Computed values

PBEsol+DMFT gives CuNiCo2 (P4mm) a calculated band gap of 0.0 eV.

HSE06 gives Zn2AuEu2Sb3 (P63/mmc) (under 0.5 GPa pressure) a calculated band gap of 0.0 eV.

PBEsol predicts that Mn5CuGe2 (Amm2) (-3% uniaxial strain along [010], other dimensions held) has a calculated band gap of 0.0 eV.

r²SCAN predicts that GaCu3 (Pm-3m) has a calculated band gap of 0.0 eV.

HSE06 gives Pd3Au2Ga2 (C2/m) (-3% uniaxial strain along [001]) a calculated band gap of 0.0 eV.

r2SCAN+rVV10 predicts that Ge2Si3C7 (Amm2) (under 1 GPa pressure) has a calculated band gap of 0.0 eV.

PBEsol predicts that Sn2Cu5Au (Pmm2) has a calculated band gap of 0.0 eV.

r²SCAN gives Pd4PtFe5 (Cmmm) a calculated band gap of 0.0 eV.